{"compound": "K6Na6BiAs3", "space_group": "Cm", "system": "in the K6Na6BiSb3 lattice", "method": "DFT (r2SCAN)", "calculated smallest direct gap [eV]": 0.285}
{"compound": "Mg2VO3", "space_group": "Immm", "system": "uniaxially strained by +1% along [010]", "method": "DFT (PBEsol)", "mh* (harmonic average over directions) [m0]": 2.006, "largest atomic spin magnetic moment [Bohr magnetons]": 2.306, "ΔE vs. the undeformed cell [meV atom⁻¹]": 0.823, "uniaxial stress σ (positive in tension) [GPa]": 3.054}
{"compound": "C13H10N4O5", "space_group": "C2", "system": "under 2 GPa", "method": "r2SCAN+D3(BJ)-ATM", "remark": "doubtful", "CBM effective mass [m0]": 2.87}
{"compound": "Zr6AuBi2", "space_group": "P-62m", "method": "DFT (r2SCAN)", "formation energy [eV/atom]": -0.47}